{"formula": "IGZO", "sg": "R3m, No. 160", "case": "interstitial Fe atom, ordered model, charge +3, 5 unpaired electrons, no free-carrier scattering, 1e20 defects/cm³, averaged over directions", "xc": "HSE06 (partly with r2SCAN force constants) + T-matrix and Boltzmann transport", "remark": "the same calculation in r2SCAN missed its lab check on dopants that give free carriers; the defect's scattering is probably a little low; leaves out scattering by the defect's spin or reorientation; the real, disordered material conducts heat much less well", "lattice thermal conductivity κ_L at 200 K [W/(m K)]": 25.0, "lattice thermal conductivity κ_L at 400 K [W/(m K)]": 12.5, "lattice thermal conductivity κ_L at 600 K [W/(m K)]": 8.56}
{"formula": "dissociative electron ionisation of an isolated BH₂Br molecule into BH₂⁺, atomic bromine and 2 outgoing electrons", "xc": "ωB97M-V//ωB97X-D3(BJ)", "remark": "not checked against measurements", "0 K thermochemical threshold energy [eV]": 12.70}